Computed values

1. titanium disilicide in Cmcm, bound Br–vacancy pair, with the vacancy on the Si site,, lowest-energy Si site: r2SCAN+rVV10 on rescaled r2SCAN geometries (remark: not checked against measurements; the lowest interstitial has a host atom off its site, which may take a high barrier to reach; includes the vacancy's move to another kind of site) log10 of the vacancy concentration per host atom required to trap 50% of the Br at 100 °C -68.9, log10 of the vacancy concentration per host atom required to trap 50% of the Br at 400 °C -38.2, log10 of the vacancy concentration per host atom required to trap 50% of the Br at 800 °C -24.0